InGaZnO4 (amorphous, low density, 5.53 g/cm³), O atom (bonded to 1 In, 1 Ga and 1 Zn; 3.21 Å from the defect) at interstitial H (charge +1; as a hydroxyl; nearest metals In at 2.6 Å, In at 2.6 Å, Zn at 2.8 Å, Ga at 3.0 Å and Ga at 3.0 Å) by HSE06 on r2SCAN geometries (remark: such values missed their lab check; a learned potential made the glass) → nuclear quadrupole coupling constant C_Q of ¹⁷O 5.13 MHz